crystal, space group, functional, remark, total magnetic moment per atom [μB/atom]
potassium barium hydride (K3BaH5), "P-3m1, trigonal", r2SCAN meta-GGA, -, 0.00
scandium indium fluoride (ScInF6), "P2/c, monoclinic", r2SCAN meta-GGA, -, 0.00
Ni-In-Bi compound Ni2In2Bi, "P-3m1, trigonal", r2SCAN meta-GGA, -, 0.00
Cu2WSe4, I-42m, HSE06+D3, -, 0.00
C49 HfSi2, -, r2SCAN meta-GGA, -, 0.00
Zr5Ga2Si, I4/mcm, r2SCAN meta-GGA, -, 0.43
rhodium iridium phosphide (Rh4Ir2P), "P4/mmm, tetragonal", r2SCAN meta-GGA, the magnetic order is undecided, 0.14
samarium silver germanide (SmAg2Ge2), "I4/mmm, tetragonal", r2SCAN meta-GGA, 4f moments left out, 0.00
CsWPt5Tl2, P4/mmm, r2SCAN+rVV10, -, 0.00
Y2Ta2O7Cl2, "C2/m, monoclinic", r2SCAN meta-GGA, -, 0.00
aluminate sodalite Cd4Al6O12Te, -, r2SCAN meta-GGA, -, 0.00
TaOF3, "Immm, orthorhombic", r2SCAN meta-GGA, -, 0.00
Y-Ni-Cd-Sn compound Y4Ni2CdSn, "I4/mcm, tetragonal", BEEF-vdW, -, 0.00
Be4P6N12S, "I-43m, cubic", r2SCAN meta-GGA, -, 0.00
Ca[B(OH)4]2·2H2O, P2/c, r2SCAN+rVV10, -, 0.00
Ba-Pb compound BaPb3, "Pm-3m, cubic", DFT (PBE), -, 0.00
zinc gallium zirconium nitride (ZnGa2ZrN4), "P3m1, trigonal", HSE06 hybrid DFT, -, 0.00
Sr2P2O7, "C2/c, monoclinic", r2SCAN+rVV10, -, 0.00
barium iridium boride (BaIr3B2), "P6/mmm, hexagonal", DFT (PBE), -, 0.00
CsMoO2(PO4), Fddd, r2SCAN meta-GGA, -, 0.00
Li2BaCaH6, R3, r2SCAN meta-GGA, -, 0.00
Sr-Ca-Pt compound SrCa2Pt, "Pnma, orthorhombic", r2SCAN meta-GGA, -, 0.00
Nb3C2S2, P-3m1, r2SCAN meta-GGA, -, 0.00
Ba-Ir-Pt compound Ba4IrPt3, "P-3m1, trigonal", r2SCAN meta-GGA, -, 0.00
thorium tin iodide (ThSnI6), "P2_1/m, monoclinic", r2SCAN+rVV10, -, 0.00
barium cerium nitride (BaCeN2), "P4/nmm, tetragonal", BEEF-vdW, -, 0.00
TiPS, "Immm, orthorhombic", DFT (PBE), -, 0.00
Li-Th-Sn compound Li2ThSn, "Fm-3m, cubic", DFT (PBE), -, 0.00
Rb2NiF6, Fm-3m, r2SCAN meta-GGA, -, 0.00
lithium boride (LiB), "P6_3/mmc, hexagonal", DFT (PBE), -, 0.00
K2ZrTeO6, "Fm-3m, cubic", r2SCAN meta-GGA, -, 0.00
tantalum platinum silicide (TaPtSi), "Pnma, orthorhombic", r2SCAN meta-GGA, -, 0.00